{"formula": "CsTlSe4", "sg": "Cm, monoclinic", "xc": "r2SCAN+rVV10 shifted to the HSE06 gap", "direct absorption coefficient at 589 nm [per μm]": 15}
{"formula": "Fe6PdPt5", "sg": "Immm, orthorhombic", "xc": "r2SCAN + SOC", "Pd orbital moment for magnetization along the b axis [μ_B]": 0.008, "Pd orbital moment for magnetization along the c axis [μ_B]": 0.019}